[r2SCAN with spin–orbit coupling] ZnFe6Ge6 (P6/mmm): orbital contribution to the Fe magnetic moment with spins oriented along the c axis = 0.054 Bohr magnetons, orbital magnetic moment of iron with spins along the a axis = 0.055 Bohr magnetons
[r2SCAN] LaSO4Cl (P21/c), calculated at 300 K: grain-interior phonon thermal conductivity parallel to a at 100 nm grain size = 1.0 W/mK, lattice thermal conductivity κ_L of an individual 100 nm crystallite along the b axis = 0.93 W/mK, lattice thermal conductivity κ_L of an individual 100 nm crystallite along the c axis = 0.86 W/mK